According to r2SCANh, Cs2RbHf3Ge3SbO16 (space group #8) has a theoretical Eg^dir of 5.21 eV, a crystallographic density Dx of 4.53 g/cc and an E_compound − E_competing phases of 22 meV per atom.